Relaxed structures from a DFT study of these cases:
- As in place of one Zr atom 1.1 Å below the Si-terminated ZrSi2(021) surface; axes c < a < b
- As in place of one Zr atom 4.3 Å below the Si-terminated ZrSi2(021) surface; axes c < a < b
- As in place of one Zr atom 4.6 Å below the Si-terminated ZrSi2(021) surface; axes c < a < b

They can include metastable forms, forms that only their symmetry keeps from distorting, and reference structures, such as a clean host or a free molecule. Many lattices were held, and may come from another functional. Learned potentials proposed many of the starting structures, and made any amorphous part.

A slab (1 As, 32 Si and 15 Zr atoms), relaxed in rev-vdW-DF2 with the first 16 atoms held:
48
Lattice="8.4584 0 0 -1.6152 7.2137 0 0 0 25.7" pbc="T T F"
Si 7.926 1.775 5.5
Si 7.119 5.381 5.5
Si 4.59 1.028 5.852
Si 3.782 4.634 5.852
Zr 1.922 0.43 6.544
Zr 1.115 4.037 6.544
Zr 6.049 3.248 6.8
Zr 5.241 6.855 6.8
Si 3.381 2.651 7.493
Si 2.574 6.258 7.493
Si 0.045 1.904 7.844
Si -0.763 5.511 7.844
Si 6.331 1.417 8.789
Si 5.524 5.024 8.789
Si 2.995 0.67 9.141
Si 2.187 4.277 9.141
Zr 0.323 0.071 9.847
Zr -0.488 3.68 9.848
Zr 4.456 2.89 10.142
Zr 3.651 6.502 10.138
Si 1.796 2.294 10.79
Si 0.994 5.905 10.782
Si 6.897 1.546 11.137
Si 6.081 5.149 11.139
Si 4.767 1.061 12.133
Si 3.927 4.677 12.11
Si 1.408 0.305 12.447
Si 0.588 3.933 12.448
Zr 6.371 3.322 13.139
Zr 5.574 6.929 13.118
Zr 2.887 2.54 13.392
Zr 2.063 6.152 13.431
Si 0.216 1.942 13.966
Si -0.594 5.542 14.093
Si 5.313 1.177 14.508
Si 4.475 4.8 14.453
Si 3.113 0.785 15.427
Si 2.28 4.24 15.401
Si 7.258 3.679 15.822
Si 6.521 6.943 15.772
Si 0.252 1.91 16.41
Zr 4.609 3.02 16.437
Zr 3.92 6.471 16.432
Zr 0.467 5.831 16.642
Si 6.315 5.197 17.447
Si 2.542 4.457 17.728
Si 3.644 0.737 17.756
As 1.798 2.208 18.285

A slab (1 As, 32 Si and 15 Zr atoms), relaxed in rev-vdW-DF2 with the first 16 atoms held:
48
Lattice="8.4584 0 0 -1.6152 7.2137 0 0 0 25.7" pbc="T T F"
Si 7.926 1.775 5.5
Si 7.119 5.381 5.5
Si 4.59 1.028 5.852
Si 3.782 4.634 5.852
Zr 1.922 0.43 6.544
Zr 1.115 4.037 6.544
Zr 6.049 3.248 6.8
Zr 5.241 6.855 6.8
Si 3.381 2.651 7.493
Si 2.574 6.258 7.493
Si 0.045 1.904 7.844
Si -0.763 5.511 7.844
Si 6.331 1.417 8.789
Si 5.524 5.024 8.789
Si 2.995 0.67 9.141
Si 2.187 4.277 9.141
Zr 0.322 0.069 9.838
Zr -0.487 3.682 9.84
Zr 4.463 2.89 10.145
Zr 3.654 6.505 10.142
Si 1.787 2.296 10.785
Si 0.988 5.906 10.795
Si 6.91 1.552 11.146
Si 6.096 5.15 11.145
Si 4.77 1.06 12.128
Si 3.942 4.678 12.112
Si 1.401 0.299 12.447
Si 0.588 3.934 12.445
Zr 5.587 6.94 13.134
Zr 6.389 3.313 13.168
Zr 2.88 2.539 13.36
Zr 2.065 6.147 13.421
Si 0.26 1.959 14.127
Si -0.6 5.553 14.094
Si 5.337 1.177 14.512
Si 4.478 4.801 14.464
Si 3.124 0.762 15.388
Si 2.255 4.213 15.382
Si 6.448 6.985 15.792
Si 7.274 3.569 15.856
Zr 4.601 2.965 16.419
Zr 3.81 6.483 16.421
Zr 0.424 5.794 16.703
As 0.602 1.8 16.846
Si 6.763 1.454 17.359
Si 6.239 5.176 17.42
Si 3.202 0.891 17.707
Si 2.453 4.234 17.686

A slab (1 As, 32 Si and 15 Zr atoms), relaxed in rev-vdW-DF2 with the first 16 atoms held:
48
Lattice="8.4584 0 0 -1.6152 7.2137 0 0 0 25.7" pbc="T T F"
Si 7.926 1.775 5.5
Si 7.119 5.381 5.5
Si 4.59 1.028 5.852
Si 3.782 4.634 5.852
Zr 1.922 0.43 6.544
Zr 1.115 4.037 6.544
Zr 6.049 3.248 6.8
Zr 5.241 6.855 6.8
Si 3.381 2.651 7.493
Si 2.574 6.258 7.493
Si 0.045 1.904 7.844
Si -0.763 5.511 7.844
Si 6.331 1.417 8.789
Si 5.524 5.024 8.789
Si 2.995 0.67 9.141
Si 2.187 4.277 9.141
Zr 0.332 0.086 9.851
Zr -0.482 3.669 9.857
Zr 4.466 2.895 10.13
Zr 3.656 6.501 10.175
Si 1.834 2.311 10.782
Si 1.007 5.907 10.794
Si 6.839 1.518 11.14
Si 6.035 5.154 11.131
Si 4.659 1.159 12.193
Si 3.905 4.549 12.202
Si 1.379 0.246 12.438
Si 0.558 3.968 12.441
Zr 6.386 3.341 13.107
Zr 5.572 6.915 13.137
Zr 2.097 6.153 13.42
As 2.26 2.382 13.791
Si -0.589 5.553 14.097
Si -0.054 1.878 14.206
Si 5.411 1.239 14.517
Si 4.637 4.804 14.534
Si 2.509 4.353 15.448
Si 3.313 0.732 15.457
Si 7.439 3.591 15.855
Si 6.648 7.139 15.868
Zr 3.977 6.576 16.514
Zr 1.324 2.19 16.614
Zr 4.781 2.969 16.572
Zr 0.523 5.79 16.645
Si 7.169 1.603 17.343
Si 6.367 5.206 17.387
Si 3.444 0.765 17.789
Si 2.636 4.385 17.787

A slab (1 As, 32 Si and 15 Zr atoms), relaxed in rev-vdW-DF2 with the first 16 atoms held:
48
Lattice="8.4584 0 0 -1.6152 7.2137 0 0 0 25.7" pbc="T T F"
Si 7.926 1.775 5.5
Si 7.119 5.381 5.5
Si 4.59 1.028 5.852
Si 3.782 4.634 5.852
Zr 1.922 0.43 6.544
Zr 1.115 4.037 6.544
Zr 6.049 3.248 6.8
Zr 5.241 6.855 6.8
Si 3.381 2.651 7.493
Si 2.574 6.258 7.493
Si 0.045 1.904 7.844
Si -0.763 5.511 7.844
Si 6.331 1.417 8.789
Si 5.524 5.024 8.789
Si 2.995 0.67 9.141
Si 2.187 4.277 9.141
Zr 0.314 0.055 9.822
Zr -0.509 3.69 9.842
Zr 4.449 2.891 10.178
Zr 3.652 6.502 10.186
Si 1.721 2.283 10.561
Si 1.008 5.908 10.799
Si 6.906 1.537 11.141
Si 6.074 5.165 11.151
Si 4.817 1.114 12.226
Si 4 4.645 12.23
Si 1.357 0.18 12.43
Si 0.541 4.008 12.458
As 2.519 2.386 12.845
Zr 6.444 3.336 13.138
Zr 5.607 6.948 13.175
Zr 2.084 6.162 13.45
Si 0.186 1.947 14.222
Si -0.594 5.561 14.153
Si 5.426 1.246 14.565
Si 4.621 4.807 14.555
Si 3.236 0.816 15.402
Si 2.453 4.26 15.381
Si 7.441 3.587 15.88
Si 6.653 7.157 15.879
Zr 4.73 2.974 16.549
Zr 3.939 6.567 16.506
Zr 1.302 2.193 16.749
Zr 0.525 5.806 16.668
Si 7.141 1.593 17.334
Si 6.346 5.219 17.375
Si 2.636 4.425 17.745
Si 3.468 0.746 17.759

A slab (1 As, 32 Si and 15 Zr atoms), relaxed in rev-vdW-DF2 with the first 16 atoms held:
48
Lattice="8.4584 0 0 -1.6152 7.2137 0 0 0 25.7" pbc="T T F"
Si 7.926 1.775 5.5
Si 7.119 5.381 5.5
Si 4.59 1.028 5.852
Si 3.782 4.634 5.852
Zr 1.922 0.43 6.544
Zr 1.115 4.037 6.544
Zr 6.049 3.248 6.8
Zr 5.241 6.855 6.8
Si 3.381 2.651 7.493
Si 2.574 6.258 7.493
Si 0.045 1.904 7.844
Si -0.763 5.511 7.844
Si 6.331 1.417 8.789
Si 5.524 5.024 8.789
Si 2.995 0.67 9.141
Si 2.187 4.277 9.141
Zr 0.288 0.065 9.842
Zr -0.478 3.679 9.824
Zr 4.46 2.891 10.12
Zr 3.641 6.502 10.141
Si 1.796 2.283 10.771
Si 0.975 5.919 10.766
Si 6.869 1.627 11.175
Si 6.087 5.066 11.169
Si 4.774 1.104 12.139
Si 3.962 4.652 12.126
Si 1.373 0.307 12.418
Si 0.63 3.938 12.396
Zr 5.552 6.926 13.117
Zr 2.838 2.538 13.421
Zr 2.056 6.153 13.389
As 6.846 3.486 13.698
Si 0.276 1.851 14.137
Si -0.557 5.705 14.174
Si 4.511 4.764 14.448
Si 5.339 1.258 14.455
Si 3.211 0.714 15.416
Si 2.358 4.344 15.413
Si 6.6 7.175 15.852
Si 7.431 3.577 16.184
Zr 3.9 6.563 16.445
Zr 4.698 2.964 16.466
Zr 1.311 2.175 16.703
Zr 0.48 5.825 16.738
Si 7.122 1.528 17.419
Si 6.267 5.288 17.423
Si 2.646 4.391 17.743
Si 3.469 0.787 17.754

A slab (1 As, 32 Si and 15 Zr atoms), relaxed in rev-vdW-DF2 with the first 16 atoms held:
48
Lattice="8.4584 0 0 -1.6152 7.2137 0 0 0 25.7" pbc="T T F"
Si 7.926 1.775 5.5
Si 7.119 5.381 5.5
Si 4.59 1.028 5.852
Si 3.782 4.634 5.852
Zr 1.922 0.43 6.544
Zr 1.115 4.037 6.544
Zr 6.049 3.248 6.8
Zr 5.241 6.855 6.8
Si 3.381 2.651 7.493
Si 2.574 6.258 7.493
Si 0.045 1.904 7.844
Si -0.763 5.511 7.844
Si 6.331 1.417 8.789
Si 5.524 5.024 8.789
Si 2.995 0.67 9.141
Si 2.187 4.277 9.141
Zr 0.28 0.065 9.834
Zr -0.485 3.678 9.806
Zr 4.466 2.89 10.121
Zr 3.641 6.499 10.14
Si 1.788 2.302 10.765
Si 0.977 5.895 10.757
Si 6.889 1.663 11.21
Si 6.131 5.042 11.203
Si 4.762 1.107 12.125
Si 3.98 4.637 12.129
Si 1.401 0.31 12.365
Si 0.48 3.906 12.408
Zr 5.518 6.919 13.069
Zr 2.819 2.533 13.4
Zr 2.035 6.128 13.37
Si 0.171 1.88 13.96
Si -0.66 5.592 13.975
Si 5.311 1.272 14.431
Si 4.563 4.726 14.441
Si 3.136 0.695 15.374
As 7.285 3.522 15.366
Si 2.362 4.313 15.399
Si 6.626 7.167 15.623
Zr 3.789 6.547 16.397
Zr 4.706 2.933 16.492
Zr 1.183 2.197 16.613
Zr 0.368 5.715 16.611
Si 7.066 1.192 17.441
Si 6.088 5.57 17.452
Si 3.322 0.743 17.71
Si 2.636 4.369 17.739
Si 7.345 3.552 17.866
